Simulation summary

Compound & Case & Functional & Remark & Transition-state energy referenced to the vapor-phase reactant [eV] \\
\hline
CH3CH2I* → C2H5* + I* on ethylbenzene-precovered Mo(110) (1.7 molecules/nm²) & 1.75 nm² cell, PhEt: ethylbenzene & rev-vdW-DF2 & this method missed its lab check on clean surfaces' barriers; a structure isn't fully relaxed; the search may have missed a lower arrangement of the layer; any barrier to entering the layer is left out & -0.98 \\